DFT results

B_Si with additional H near the SiO2/Si(001) interface of model 3, in the silicon, 7.7 Å away from interface 1 | HISS (remark: one site in one model; shallow levels aren't counted) | stable charge across the gap of Si: 0.00 e
a regular Si-Si bond with added H and Cl near the interface of Si4O5N2 on Si(001), 1.0 Å into the Si from interface 1 | HISS (remark: one site in one model; shallow levels aren't counted; the defect moves or rebonds away from this site) | stable charge across the gap of Si: 0.00 e
interstitial O near the interface of ZrO2/SiO2 on Si(001), 0.6 Å into the Si from interface 1, the upper (001) face of Si against SiO2, bonded to 2 Si at charge 0 | HISS (remark: one site in one model; shallow levels aren't counted; the defect moves or rebonds away from this site) | stable charge across the gap of Si: 0.00 e
Si on Hf's site near the interface of HfO2 on Si(001), interface no. 2, lower (001) face of Si/amorphous HfO2, 2.9 Å from the interface into the HfO2, site coordinated by 6 O | TASK (remark: one site in one model; shallow levels aren't counted; includes a wider rearrangement of the stack) | stable charge across the gap of Si: 0.00 e